OH-terminated amorphous HfO2 (6.7 OH nm⁻²), reaction [C6H6N]* + GaCl3 → Cl* + [C6H6N]GaCl2 at a full inhibitor layer of aniline (bound by aniline + OH* → C6H6N* + H2O; 4.2 per nm²), 1.19 nm² supercell; HSE06-D3(BJ)//r2SCAN+rVV10 (remark: not checked against measurements; one patch of a glass that a learned potential made); reaction energy to the fully separated products, referenced to the separated reactants -0.14 eV
TiN(111) with θ(O) = 1 at the next N sites and θ(H) = 1/3 on top of the O, reaction O-H* + Ru(PhEt)(Et-chd) → O-Ru(Et-chd)(PhEt·H)* (Ru(PhEt)(Et-chd) = (1-ethyl-1,4-cyclohexadiene)(ethylbenzene)ruthenium), 0.93 nm² supercell; optB88-vdW//r2SCAN+rVV10 (remark: not checked against measurements; the path runs on past a lower product); ΔEr for forming the adsorbed products from the non-interacting reactants -0.55 eV
Si(100)-(2×1), with one OH and one H on each dimer, and every OH on the same side of the row, reaction Si-H* + MoCl5 → Si-MoCl4* + HCl, 1.18 nm² cell; HSE06-D3(BJ)//r2SCAN+rVV10 (remark: not checked against measurements); ΔEr for forming the adsorbed products from the non-interacting reactants -0.71 eV
bare Cu(110), reaction [C4H9S]* + MoO2Cl2 → Cl* + [C4H9S]MoO2Cl at a full inhibitor layer of butanethiol (bound by BuSH → C4H9S* + ½ H2; 5.6 per nm²), 1.08 nm² cell; r2SCAN+rVV10 (remark: not checked against measurements); ΔEr for forming the adsorbed products from the non-interacting reactants -0.91 eV; reaction energy to the fully separated products, referenced to the separated reactants 0.67 eV